Relaxed structures from a DFT study of As on In's site at the P core of the 90° Shockley partial in InP (F-43m)

They can include metastable forms and reference structures, such as a clean host or a free molecule. Learned potentials proposed many of the starting structures, and made any amorphous part.

The defect in the dipole's cell (AsIn287P288, charge +1, net moment 1 μB), relaxed in r2SCAN:
576
Lattice="20.4103 -20.5032 0.021 22.9027 20.5032 -0.0398 0 0 16.707" pbc="T T T"
P 11.419 -10.669 0.021
In 28.27 -9.83 0.003
P 28.307 -7.272 0.009
In 8.952 -6.366 0.015
P 30.79 -3.869 0.024
P 37.692 -3.93 0.001
P 8.851 -3.811 0.014
In 3.964 -2.979 0.005
In 18.926 -2.982 -0.004
In 26.093 -2.954 -0.004
P 19.363 -0.449 -0.009
In 1.107 0.427 0.001
In 8.183 0.405 0.033
P 36.877 2.936 -0.01
P 22.071 2.992 -0.01
In 17.377 3.901 -0.004
In 24.486 3.869 -0.013
P 17.442 6.445 0.008
P 24.6 6.422 -0.005
P 31.886 6.351 0.035
In 19.833 7.283 -0.002
In 27.021 7.265 -0.002
In 34.308 7.252 -0.009
P 12.644 9.807 -0.015
P 19.842 9.834 0.007
P 27.055 9.825 -0.006
In 15.046 10.62 0.037
In 22.239 10.694 -0.008
In 29.475 10.685 0.007
P 29.441 13.247 -0.015
P 22.181 13.252 -0.014
In 17.391 14.026 -0.001
In 24.588 14.105 -0.021
In 19.64 17.495 -0.032
In 30.692 -6.423 0.058
P 3.531 -0.441 0.064
In 31.868 3.772 0.105
P 15 13.169 0.097
In 14.543 0.597 0.195
In 33.192 -3.081 0.299
P 33.931 -0.615 0.9
In 12.053 0.596 1.462
P 36.003 -0.628 1.741
P 12.754 -3.716 1.927
In 12.675 -6.295 2.029
P 30.053 -0.499 2.003
In 25.384 0.45 1.991
In 40.847 0.45 2.036
P 11.424 3.042 2.011
In 6.752 3.891 2.03
In 13.784 3.947 2.045
In 9.061 7.273 2.031
In 23.225 17.51 2.048
P 22.838 20.056 2.044
P 17.622 -17.506 2.087
In 20.034 -16.648 2.093
P 19.911 -14.094 2.091
P 27.079 -14.063 2.067
In 15.033 -13.263 2.096
In 22.317 -13.243 2.09
P 15.039 -10.684 2.091
P 22.284 -10.685 2.086
P 29.447 -10.685 2.08
In 31.855 -9.908 2.097
In 10.218 -9.761 2.114
In 17.466 -9.821 2.092
In 24.68 -9.824 2.09
P 31.85 -7.368 2.105
P 17.525 -7.254 2.095
P 24.72 -7.268 2.083
P 10.234 -7.175 2.101
In 19.951 -6.403 2.084
In 27.112 -6.42 2.089
P 27.226 -3.863 2.075
P 5.221 -3.816 2.105
P 20.1 -3.842 2.094
In 36.519 -3.138 2.105
In 22.52 -2.966 2.077
In 29.616 -3.032 2.102
In 7.645 -2.915 2.14
In 15.279 -2.923 2.058
P 15.904 -0.435 2.118
P 22.947 -0.427 2.056
In 4.781 0.428 2.13
In 18.277 0.428 2.108
P 4.389 2.975 2.069
P 18.506 2.985 2.085
P 25.71 2.993 2.06
In 35.548 3.725 2.078
In 28.166 3.82 2.066
In 20.898 3.856 2.085
P 35.51 6.32 2.067
P 21.005 6.413 2.089
P 28.247 6.387 2.078
P 13.836 6.485 2.08
In 30.68 7.238 2.128
In 16.245 7.261 2.096
In 23.405 7.282 2.086
P 16.244 9.808 2.122
P 23.436 9.841 2.085
P 30.709 9.819 2.094
In 18.636 10.662 2.097
In 25.849 10.697 2.082
P 18.58 13.215 2.098
P 25.81 13.258 2.073
In 20.97 14.086 2.078
In 28.228 14.127 2.077
P 20.836 16.642 2.057
In 34.229 -6.539 2.234
P 33.036 2.884 2.248
P 7.235 -0.376 2.251
P 34.17 -4.003 2.414
In 32.353 0.422 2.649
P 12.318 -0.416 3.853
In 28.829 0.435 4.034
In 37.089 0.432 3.991
P 13.867 -7.18 4.15
In 11.644 -2.882 4.087
P 26.448 -0.437 4.128
P 39.564 -0.438 4.054
In 1.132 0.432 4.149
P 14.918 2.984 4.122
P 36.85 2.972 4.147
P 7.873 3.104 4.141
In 39.291 3.841 4.129
In 10.264 3.935 4.11
P 10.255 6.479 4.12
P 24.435 16.647 4.142
In 19.641 17.528 4.133
P 21.225 -17.52 4.179
In 23.626 -16.664 4.182
P 16.276 -14.103 4.179
P 23.503 -14.109 4.178
In 25.896 -13.257 4.171
In 18.697 -13.246 4.178
P 11.425 -10.677 4.194
P 18.676 -10.686 4.176
P 25.85 -10.703 4.173
In 28.243 -9.878 4.168
In 13.838 -9.764 4.171
In 21.088 -9.832 4.174
P 21.139 -7.272 4.172
P 28.248 -7.334 4.17
In 30.656 -6.593 4.196
In 16.318 -6.362 4.181
In 23.538 -6.401 4.167
In 9.032 -6.236 4.193
P 30.645 -4.071 4.164
P 37.705 -3.903 4.205
P 16.433 -3.798 4.189
P 23.685 -3.845 4.164
P 9.066 -3.63 4.198
In 3.937 -2.992 4.184
In 18.899 -2.964 4.176
In 26.084 -2.98 4.158
P 3.535 -0.449 4.173
P 19.364 -0.433 4.234
In 14.712 0.408 4.194
In 21.791 0.438 4.176
P 29.36 2.949 4.18
P 22.089 2.988 4.165
In 17.309 3.833 4.164
In 24.505 3.859 4.153
P 17.405 6.393 4.185
P 24.618 6.42 4.164
P 31.883 6.354 4.242
In 34.314 7.241 4.162
In 12.651 7.286 4.173
In 19.801 7.251 4.176
In 27.039 7.277 4.165
P 12.64 9.828 4.182
P 19.824 9.808 4.182
P 27.083 9.846 4.164
In 15.05 10.612 4.218
In 22.222 10.678 4.173
In 29.505 10.732 4.174
P 22.167 13.235 4.168
P 29.51 13.313 4.158
In 17.395 14.045 4.195
In 24.573 14.092 4.159
In 31.853 3.778 4.329
P 15.026 13.152 4.275
In 8.358 0.585 4.381
In 32.929 -3.119 4.487
P 32.255 -0.634 5.124
In 10.843 0.588 5.652
P 30.176 -0.628 5.944
P 36.124 -0.5 6.134
In 40.819 0.433 6.146
In 27.094 -6.446 6.247
In 29.572 -3.114 6.221
In 25.358 0.466 6.243
P 11.43 3.04 6.175
In 20.889 3.841 6.248
In 13.817 3.866 6.228
In 28.132 3.851 6.247
In 9.061 7.268 6.218
P 25.802 13.24 6.243
In 28.218 14.104 6.24
P 20.83 16.653 6.227
In 23.221 17.521 6.227
P 22.847 20.071 6.193
P 17.599 -17.518 6.261
In 20.018 -16.662 6.266
P 19.9 -14.104 6.269
P 27.078 -14.069 6.272
In 22.308 -13.253 6.267
In 15.075 -13.218 6.268
P 15.056 -10.653 6.256
P 22.274 -10.694 6.266
P 29.447 -10.685 6.256
In 31.847 -9.882 6.293
In 10.22 -9.765 6.281
In 17.482 -9.811 6.264
In 24.669 -9.832 6.255
P 17.536 -7.252 6.257
P 24.701 -7.277 6.259
P 31.845 -7.34 6.312
P 10.234 -7.178 6.277
In 19.959 -6.402 6.263
In 12.675 -6.297 6.262
P 27.186 -3.894 6.257
P 5.201 -3.846 6.262
P 20.106 -3.847 6.255
P 12.742 -3.713 6.268
In 22.525 -2.974 6.255
In 36.511 -3.045 6.275
In 7.613 -2.922 6.264
In 15.247 -2.908 6.299
P 6.99 -0.433 6.315
P 22.956 -0.437 6.262
In 4.621 0.421 6.296
In 18.119 0.433 6.306
P 4.379 2.98 6.256
P 18.484 2.979 6.255
P 25.692 3.006 6.253
In 35.641 3.85 6.277
In 6.753 3.881 6.256
P 13.828 6.429 6.251
P 21.001 6.402 6.259
P 28.237 6.41 6.264
P 35.559 6.408 6.253
In 16.227 7.246 6.276
In 23.404 7.268 6.251
In 30.667 7.267 6.307
P 16.236 9.798 6.307
P 23.434 9.827 6.256
P 30.704 9.839 6.27
In 18.632 10.649 6.272
In 25.847 10.68 6.252
P 18.578 13.202 6.28
In 20.964 14.093 6.255
In 34.235 -6.527 6.374
P 15.658 -0.371 6.415
P 33.221 2.944 6.429
P 34.193 -3.985 6.48
In 33.849 0.473 6.812
P 10.573 -0.434 8.028
In 29.132 0.423 8.196
In 37.364 0.408 8.167
In 25.89 -13.208 8.343
P 25.867 -10.655 8.345
In 28.266 -9.83 8.332
P 28.294 -7.271 8.335
P 13.897 -7.228 8.327
In 16.337 -6.392 8.349
P 30.787 -3.855 8.342
P 16.484 -3.839 8.344
P 23.694 -3.835 8.349
In 18.927 -2.983 8.349
In 11.27 -2.903 8.259
In 26.09 -2.947 8.33
P 39.745 -0.455 8.279
P 19.364 -0.45 8.344
P 26.642 -0.428 8.26
In 21.764 0.444 8.326
P 36.879 2.937 8.345
P 7.932 2.984 8.323
P 22.072 2.991 8.342
P 29.395 2.963 8.316
P 15.001 3.112 8.335
In 10.292 3.892 8.274
In 17.377 3.9 8.348
In 24.487 3.869 8.339
In 39.295 3.856 8.324
P 10.253 6.444 8.3
P 24.601 6.422 8.347
In 12.647 7.266 8.339
In 19.834 7.282 8.35
In 34.309 7.254 8.346
P 27.056 9.825 8.348
In 22.239 10.694 8.345
P 29.442 13.247 8.338
P 22.181 13.251 8.34
In 24.588 14.104 8.332
P 24.453 16.661 8.315
In 19.637 17.493 8.323
P 21.216 -17.522 8.356
In 23.613 -16.661 8.36
P 16.282 -14.089 8.361
P 23.508 -14.1 8.355
In 18.703 -13.235 8.36
P 11.419 -10.667 8.375
P 18.679 -10.674 8.358
In 13.845 -9.797 8.352
In 21.093 -9.821 8.356
P 21.148 -7.26 8.359
In 8.953 -6.366 8.368
In 23.556 -6.396 8.356
In 30.67 -6.406 8.353
P 37.686 -3.929 8.355
P 8.852 -3.811 8.367
In 3.964 -2.979 8.359
P 3.53 -0.441 8.419
In 1.107 0.426 8.355
In 8.183 0.406 8.388
P 17.443 6.445 8.359
P 31.886 6.356 8.393
In 27.022 7.264 8.353
P 12.633 9.823 8.364
P 19.843 9.833 8.359
In 15.04 10.626 8.396
In 29.475 10.685 8.36
In 17.373 14.026 8.365
In 14.543 0.597 8.548
In 31.868 3.778 8.467
P 14.973 13.176 8.467
In 33.191 -3.072 8.624
P 33.935 -0.613 9.246
In 12.054 0.596 9.816
P 36.004 -0.625 10.094
P 12.753 -3.717 10.281
In 25.38 0.452 10.341
P 17.625 -17.505 10.442
In 20.037 -16.646 10.447
P 19.915 -14.091 10.446
P 27.08 -14.056 10.418
In 22.322 -13.239 10.444
P 15.038 -10.685 10.446
P 22.293 -10.68 10.442
P 29.441 -10.681 10.419
In 17.465 -9.821 10.447
In 24.69 -9.821 10.439
P 24.744 -7.264 10.449
In 19.947 -6.401 10.446
In 27.131 -6.395 10.403
In 12.674 -6.295 10.382
P 20.097 -3.841 10.449
P 27.213 -3.85 10.428
In 29.609 -3.068 10.419
In 22.516 -2.961 10.43
In 15.278 -2.925 10.411
P 30.057 -0.53 10.368
P 22.944 -0.424 10.41
In 40.848 0.45 10.391
P 4.39 2.979 10.423
P 11.425 3.042 10.365
P 18.507 2.984 10.436
P 25.707 2.995 10.415
In 35.547 3.721 10.432
In 28.163 3.82 10.427
In 6.753 3.895 10.384
In 13.785 3.944 10.4
In 20.898 3.855 10.436
P 35.508 6.316 10.421
P 21.006 6.412 10.44
P 28.246 6.386 10.436
P 13.84 6.482 10.437
In 9.063 7.27 10.382
In 16.249 7.259 10.449
In 23.406 7.282 10.438
P 23.438 9.84 10.437
P 30.708 9.819 10.449
In 18.641 10.66 10.45
In 25.85 10.698 10.435
P 25.812 13.259 10.425
In 20.971 14.086 10.43
In 28.229 14.128 10.43
P 20.836 16.642 10.411
In 23.225 17.512 10.403
P 22.84 20.059 10.4
In 15.032 -13.264 10.45
In 31.836 -9.893 10.473
In 10.217 -9.762 10.469
P 17.522 -7.254 10.452
P 31.771 -7.306 10.501
P 10.233 -7.176 10.455
P 5.222 -3.816 10.459
In 36.519 -3.132 10.458
In 7.646 -2.914 10.494
P 15.905 -0.437 10.469
In 4.782 0.431 10.484
In 18.277 0.427 10.459
In 30.678 7.239 10.484
P 16.248 9.807 10.472
P 18.581 13.213 10.451
In 34.21 -6.523 10.607
P 7.236 -0.375 10.606
P 33.034 2.872 10.605
P 34.159 -3.994 10.751
In 32.358 0.403 11.001
P 12.319 -0.417 12.207
In 37.09 0.431 12.345
In 11.644 -2.883 12.44
P 39.564 -0.438 12.408
In 28.827 0.416 12.387
P 21.234 -17.511 12.533
In 23.635 -16.65 12.535
P 16.278 -14.103 12.532
P 23.52 -14.09 12.531
In 18.699 -13.244 12.531
In 25.915 -13.231 12.525
P 11.422 -10.681 12.548
P 18.68 -10.684 12.53
P 25.885 -10.663 12.527
In 28.294 -9.865 12.522
In 13.835 -9.766 12.525
In 21.093 -9.829 12.529
P 21.149 -7.269 12.527
P 28.353 -7.27 12.504
P 13.863 -7.182 12.504
As 30.665 -6.571 12.545
In 16.313 -6.362 12.535
In 23.549 -6.397 12.524
In 9.032 -6.236 12.547
P 30.629 -4.188 12.511
P 16.431 -3.798 12.543
P 23.68 -3.842 12.519
In 3.938 -2.99 12.537
In 18.895 -2.962 12.531
In 26.073 -2.97 12.514
P 3.536 -0.446 12.527
P 26.439 -0.433 12.482
In 1.136 0.439 12.503
In 14.714 0.403 12.546
In 21.787 0.441 12.529
P 29.358 2.932 12.536
P 14.922 2.977 12.473
P 22.086 2.99 12.519
P 36.851 2.971 12.501
P 7.874 3.108 12.494
In 17.311 3.83 12.516
In 39.292 3.842 12.483
In 10.265 3.936 12.464
In 24.502 3.86 12.507
P 17.41 6.39 12.536
P 24.617 6.421 12.519
P 10.256 6.484 12.473
In 19.805 7.249 12.528
In 34.311 7.236 12.517
In 12.653 7.284 12.523
In 27.037 7.28 12.519
P 12.645 9.834 12.533
P 19.83 9.806 12.533
P 27.082 9.848 12.518
In 22.226 10.678 12.525
In 29.504 10.733 12.528
P 22.172 13.235 12.518
P 29.51 13.314 12.512
In 17.397 14.044 12.544
In 24.577 14.093 12.511
P 24.436 16.648 12.495
In 19.64 17.527 12.486
P 37.701 -3.905 12.557
P 9.066 -3.63 12.552
P 19.361 -0.431 12.588
P 31.88 6.346 12.596
In 15.06 10.607 12.569
P 15.022 13.149 12.626
In 8.358 0.588 12.734
In 31.848 3.769 12.681
In 32.94 -3.175 12.843
P 32.249 -0.694 13.465
In 10.844 0.589 14.005
P 30.167 -0.691 14.281
P 36.123 -0.505 14.487
In 40.82 0.435 14.5
P 11.431 3.04 14.528
P 22.848 20.074 14.544
P 17.602 -17.516 14.613
In 20.021 -16.659 14.619
P 19.905 -14.1 14.622
P 27.081 -14.062 14.628
In 15.071 -13.223 14.621
In 22.314 -13.249 14.62
P 15.054 -10.657 14.609
P 22.285 -10.688 14.618
P 29.449 -10.679 14.623
In 31.847 -9.883 14.636
In 10.219 -9.766 14.634
In 17.48 -9.812 14.616
In 24.682 -9.83 14.614
P 17.534 -7.253 14.609
P 24.744 -7.275 14.598
P 10.233 -7.18 14.631
In 19.956 -6.401 14.613
In 27.14 -6.432 14.63
In 12.673 -6.298 14.616
P 27.179 -3.891 14.61
P 5.201 -3.845 14.615
P 20.104 -3.846 14.607
P 12.741 -3.714 14.622
In 29.576 -3.176 14.615
In 22.521 -2.97 14.611
In 36.515 -3.046 14.631
In 7.613 -2.921 14.617
P 22.95 -0.435 14.615
In 4.623 0.425 14.649
In 25.351 0.467 14.6
P 4.381 2.985 14.61
P 18.484 2.979 14.61
P 25.688 3.006 14.607
In 20.888 3.842 14.603
In 35.633 3.836 14.63
In 6.755 3.887 14.609
In 13.82 3.858 14.577
In 28.129 3.851 14.596
P 13.834 6.419 14.594
P 21.001 6.402 14.614
P 28.235 6.409 14.615
P 35.555 6.397 14.606
In 16.232 7.241 14.626
In 9.065 7.268 14.575
In 23.404 7.268 14.606
P 23.434 9.828 14.611
P 30.703 9.837 14.623
In 18.639 10.646 14.622
In 25.847 10.682 14.606
P 18.59 13.199 14.623
P 25.802 13.242 14.597
In 20.972 14.095 14.603
In 28.218 14.105 14.594
P 20.832 16.654 14.578
In 23.223 17.524 14.579
P 31.827 -7.315 14.653
In 34.251 -6.526 14.728
In 15.246 -2.909 14.653
P 6.99 -0.432 14.667
In 18.118 0.433 14.662
In 30.665 7.264 14.66
P 16.244 9.793 14.656
P 15.658 -0.372 14.77
P 33.213 2.916 14.775
P 34.196 -3.991 14.852
In 33.838 0.44 15.162
P 10.573 -0.434 16.381
In 29.124 0.417 16.537
In 37.359 0.406 16.523
In 11.27 -2.903 16.613
P 39.743 -0.454 16.631
P 26.638 -0.433 16.611
In 10.291 3.892 16.627
P 21.216 -17.521 16.709
In 23.614 -16.66 16.714
P 16.281 -14.09 16.713
P 23.508 -14.1 16.71
In 18.703 -13.235 16.712
In 25.891 -13.207 16.702
P 18.679 -10.674 16.708
P 25.87 -10.655 16.705
In 13.844 -9.798 16.704
In 21.094 -9.821 16.706
P 21.154 -7.26 16.7
P 13.897 -7.229 16.68
In 16.336 -6.392 16.702
In 23.564 -6.398 16.695
P 16.483 -3.838 16.699
P 23.695 -3.837 16.698
In 21.763 0.445 16.684
P 7.931 2.983 16.675
P 29.394 2.959 16.656
P 15 3.112 16.689
In 39.293 3.855 16.675
P 10.253 6.444 16.655
In 12.652 7.254 16.677
P 24.453 16.661 16.667
